Calculated properties

compound & system & functional & remark & result \\
\hline
amorphous mixed oxide of indium, gallium and zinc in the atomic proportions 1:4:1 & Ga atom (bonded to 4 O; 3.81 Å from the defect) at an O vacancy (charge +2; the missing O was bonded to 1 In, 2 Ga and 1 Zn; nearest metals In at 2.4 Å, Ga at 2.5 Å, Zn at 2.7 Å, Ga at 2.8 Å and Zn at 3.2 Å) & DFT (r2SCAN) & such values missed their lab check; a learned potential made the glass; includes a lasting rearrangement of the glass & ⁷¹Ga quadrupolar coupling constant C_Q 4.6 MHz; electric field gradient asymmetry parameter 0.78 \\
amorphous mixed oxide of indium, gallium and zinc in the atomic proportions 10:1:1 & Ga atom (bonded to 4 O; 3.82 Å from the defect) at an O vacancy with one H 2.3 Å away (charge -1; as H on metal; the missing O was bonded to 3 In; the metals nearest to the vacant site are In at 1.5 Å, In at 1.9 Å, In at 2.3 Å, In at 3.1 Å and In at 3.5 Å) & DFT (r2SCAN) & such values missed their lab check; a learned potential made the glass; it may ionize in a larger cell; metals trap two of the electrons, and in HSE06 such forms are almost never as stable as charge +1 & ⁷¹Ga quadrupolar coupling constant C_Q 13.6 MHz; electric field gradient asymmetry parameter 0.83 \\
Ga-Zn-O in the amorphous phase (Ga:Zn at. ratio 2:1) & Ga atom (bonded to 4 O; to 5 O without the defect; 2.44 Å from the defect) at interstitial H (charge +1; as a hydroxyl; nearest metals Ga at 2.4 Å, Ga at 2.6 Å, Zn at 2.6 Å, Ga at 2.6 Å and Zn at 3.2 Å) & LAK on r2SCAN geometries & such values missed their lab check; a learned potential made the glass & ⁷¹Ga quadrupolar coupling constant C_Q -8.7 MHz \\
Ga-Zn-O in the amorphous phase (Ga:Zn at. ratio 1:5) & Ga atom (neighbours O at 1.83, 1.84, 1.85 and 1.90 Å; nearest metal Zn at 2.73 Å; 3.41 Å from the defect) at interstitial H (charge +1; as a hydroxyl; nearest metals Zn at 2.5 Å, Zn at 2.5 Å, Zn at 2.6 Å, Zn at 2.8 Å and Zn at 2.9 Å) & DFT (r2SCAN) & such values missed their lab check; a learned potential made the glass; includes a lasting rearrangement of the glass & ⁷¹Ga quadrupolar coupling constant C_Q 17.9 MHz; electric field gradient asymmetry parameter 0.44 \\
Ga-Zn-O in the amorphous phase (Ga:Zn at. ratio 1:1) & Ga atom (bonded to 4 O; 3.42 Å from the defect) at interstitial H (charge -1; as a hydroxyl; nearest metals Zn at 2.4 Å, Zn at 2.4 Å, Zn at 2.6 Å, Zn at 2.7 Å and Zn at 3.2 Å) & DFT (r2SCAN) & such values missed their lab check; a learned potential made the glass; metals trap two of the electrons; includes a lasting rearrangement of the glass & ⁷¹Ga quadrupolar coupling constant C_Q 16.0 MHz; electric field gradient asymmetry parameter 0.81 \\
amorphous-phase Ga$_{2}$O$_{3}$ & Ga atom (bonded to 4 O at 1.84 to 1.90 Å) (the lower in coupling of 2 such), pristine, quenched model 7 & DFT (r2SCAN) & such values missed their lab check; a learned potential made the glass; the sign means little, as η is near 1 & ⁷¹Ga quadrupolar coupling constant C_Q -14.7 MHz; electric field gradient asymmetry parameter 0.97 \\
amorphous mixed oxide of indium, gallium and zinc in the atomic proportions 2:1:3 & Ga atom (bonded to 5 O at 1.81 to 2.24 Å), pristine, quenched model 5 & HSE06 on r2SCAN geometries & such values missed their lab check; a learned potential made the glass & ⁷¹Ga quadrupolar coupling constant C_Q -29.8 MHz \\
amorphous mixed oxide of indium, gallium and zinc in the atomic proportions 2:3:1 & Ga atom (bonded to 4 O; 3.22 Å from the defect) at interstitial H (charge +1; as a hydroxyl; nearest metals Ga at 2.5 Å, In at 2.6 Å, In at 2.8 Å, In at 2.8 Å and In at 3.1 Å) & LAK on r2SCAN geometries & such values missed their lab check; a learned potential made the glass & ⁷¹Ga quadrupolar coupling constant C_Q 14.9 MHz \\
Ga-Zn-O in the amorphous phase (Ga:Zn at. ratio 1:2) & Ga atom (bonded to 4 O at 1.80 to 1.90 Å) (the higher in coupling of 2 such), pristine, quenched model 5 & HSE06 on r2SCAN geometries & such values missed their lab check; a learned potential made the glass & ⁷¹Ga quadrupolar coupling constant C_Q -11.0 MHz \\
In-Ga-O in the amorphous phase (In:Ga at. ratio 1:2) & Ga atom (bonded to 4 O; 3.05 Å from the defect) at interstitial H (charge -1; as H on metal; nearest metals In at 1.8 Å, In at 1.9 Å, Ga at 2.6 Å, Ga at 3.0 Å and Ga at 3.1 Å) & DFT (r2SCAN) & such values missed their lab check; a learned potential made the glass; usually not the lowest form at this charge; includes a lasting rearrangement of the glass; the sign means little, as η is near 1 & ⁷¹Ga quadrupolar coupling constant C_Q 11.7 MHz; electric field gradient asymmetry parameter 0.97 \\
amorphous mixed oxide of indium, gallium and zinc in the atomic proportions 1:1:2 & Ga atom (bonded to 4 O; 3.04 Å from the defect) at an O vacancy (charge +2; the missing O was bonded to 1 Ga and 2 Zn; nearest metals Zn at 2.4 Å, Zn at 2.5 Å, Ga at 3.0 Å, Zn at 3.1 Å and Ga at 3.3 Å) & DFT (r2SCAN) & such values missed their lab check; a learned potential made the glass; the sign means little, as η is near 1 & ⁷¹Ga quadrupolar coupling constant C_Q 17.8 MHz; electric field gradient asymmetry parameter 0.94 \\
In-Ga-O in the amorphous phase (In:Ga at. ratio 1:5) & Ga atom (with a share of the trapped electrons; neighbours O at 1.91, 1.92 and 1.96 Å; nearest metal Ga at 2.48 Å; 1.51 Å from the defect) at an O vacancy (charge 0; the missing O was bonded to 3 Ga; nearest metals Ga at 1.5 Å, Ga at 1.5 Å, Ga at 3.4 Å, Ga at 3.7 Å and Ga at 3.7 Å) & HSE06 on r2SCAN geometries & such values missed their lab check; a learned potential made the glass; includes a lasting rearrangement of the glass & ⁷¹Ga quadrupolar coupling constant C_Q -30.1 MHz; electric field gradient asymmetry parameter 0.38 \\
In-Ga-O in the amorphous phase (In:Ga at. ratio 1:1) & Ga atom (bonded to 4 O; 2.35 Å from the defect) at an O vacancy (charge 0; the missing O was bonded to 3 Ga; nearest metals Ga at 1.4 Å, Ga at 1.9 Å, Ga at 2.3 Å, In at 3.4 Å and Ga at 3.7 Å) & DFT (r2SCAN) & such values missed their lab check; a learned potential made the glass & ⁷¹Ga quadrupolar coupling constant C_Q 18.4 MHz; electric field gradient asymmetry parameter 0.62 \\
amorphous mixed oxide of indium, gallium and zinc in the atomic proportions 1:3:6 & Ga atom (bonded to 4 O; 1.83 Å from the defect) at an O vacancy (charge +2; the missing O was bonded to 2 Ga and 1 Zn; nearest metals Ga at 1.8 Å, Zn at 1.9 Å, Ga at 2.7 Å, In at 3.1 Å and Zn at 3.1 Å) & HSE06 on r2SCAN geometries & such values missed their lab check; a learned potential made the glass; the sign means little, as η is near 1 & ⁷¹Ga quadrupolar coupling constant C_Q -24.3 MHz \\
In-Ga-O in the amorphous phase (In:Ga at. ratio 2:1) & Ga atom (bonded to 4 O; 3.39 Å from the defect) at interstitial H (charge -1; as H on metal; nearest metals In at 1.7 Å, In at 2.7 Å, In at 2.9 Å, In at 3.3 Å and In at 3.4 Å) & HSE06 on r2SCAN geometries & such values missed their lab check; a learned potential made the glass; usually not the lowest form at this charge; includes a lasting rearrangement of the glass & ⁷¹Ga quadrupolar coupling constant C_Q -16.9 MHz \\
amorphous Ga-Zn oxide (Ga:Zn = 5:1) & Ga atom (bonded to 4 O; 3.88 Å from the defect) at an O vacancy (charge +2; the missing O was bonded to 2 Ga and 1 Zn; nearest metals Ga at 2.0 Å, Ga at 2.1 Å, Zn at 2.5 Å, Ga at 3.6 Å and Zn at 3.7 Å) & HSE06 on r2SCAN geometries & such values missed their lab check; a learned potential made the glass & ⁷¹Ga quadrupolar coupling constant C_Q -21.6 MHz \\
amorphous In-Ga-Zn oxide (In:Ga:Zn = 1:2:1) & Ga atom (bonded to 6 O at 1.90 to 2.29 Å), defect-free, quenched sample 8 & HSE06 on r2SCAN geometries & such values missed their lab check; a learned potential made the glass & ⁷¹Ga quadrupolar coupling constant C_Q 22.6 MHz \\
low-density amorphous InGaZnO$_{4}$ (5.53 g/cm³) & Ga atom (bonded to 4 O; 3.49 Å from the defect) at interstitial H (charge -1; as H on metal; nearest metals Ga at 1.5 Å, Ga at 2.7 Å, Ga at 2.8 Å, Ga at 3.2 Å and Zn at 3.3 Å) & LAK on r2SCAN geometries & such values missed their lab check; a learned potential made the glass; usually not the lowest form at this charge; includes a lasting rearrangement of the glass & ⁷¹Ga quadrupolar coupling constant C_Q 20.2 MHz \\
In-Ga-O in the amorphous phase (In:Ga at. ratio 3:1) & Ga atom (bonded to 5 O; 2.45 Å from the defect) at an O vacancy holding one H (charge +1; as H on metal; the missing O was bonded to 3 In and 1 Ga; nearest metals In at 2.1 Å, In at 2.1 Å, Ga at 2.4 Å, In at 2.6 Å and In at 3.6 Å) & HSE06 on r2SCAN geometries & such values missed their lab check; a learned potential made the glass & ⁷¹Ga quadrupolar coupling constant C_Q 39.0 MHz \\
amorphous mixed oxide of indium, gallium and zinc in the atomic proportions 2:1:1 & Ga atom (with a share of the trapped electrons; neighbours O at 1.93, 1.93, 2.00 and 2.27 Å; nearest metal Ga at 2.56 Å; 1.59 Å from the defect) at an O vacancy (charge 0; the missing O was bonded to 1 In, 2 Ga and 1 Zn; nearest metals Ga at 1.6 Å, Ga at 1.6 Å, In at 2.2 Å, Zn at 2.4 Å and In at 3.7 Å) & DFT (r2SCAN) & such values missed their lab check; a learned potential made the glass & ⁷¹Ga quadrupolar coupling constant C_Q 18.6 MHz; electric field gradient asymmetry parameter 0.62 \\
amorphous mixed oxide of indium, gallium and zinc in the atomic proportions 3:2:1 & Ga atom (bonded to 4 O; 3.65 Å from the defect) at interstitial H (charge -1; as a hydroxyl; nearest metals Ga at 2.5 Å, In at 2.7 Å, In at 2.9 Å, In at 2.9 Å and In at 3.0 Å) & LAK on r2SCAN geometries & such values missed their lab check; a learned potential made the glass; it may ionize in a larger cell; metals trap two of the electrons, and in HSE06 such forms are almost never as stable as charge +1; includes a lasting rearrangement of the glass & ⁷¹Ga quadrupolar coupling constant C_Q -13.7 MHz \\
amorphous In-Ga-Zn oxide (In:Ga:Zn = 3:1:1) & Ga atom (with a share of the trapped electrons; neighbours O at 1.87, 1.87 and 1.93 Å; nearest metal In at 2.65 Å; 3.41 Å from the defect) at interstitial H (charge -1; as a hydroxyl; nearest metals Ga at 2.4 Å, In at 2.5 Å, In at 2.6 Å, Ga at 2.9 Å and In at 3.1 Å) & HSE06 on r2SCAN geometries & such values missed their lab check; a learned potential made the glass; it may ionize in a larger cell; metals trap two of the electrons, and in HSE06 such forms are almost never as stable as charge +1; includes a lasting rearrangement of the glass; the sign means little, as η is near 1 & ⁷¹Ga quadrupolar coupling constant C_Q 14.6 MHz; electric field gradient asymmetry parameter 0.76 \\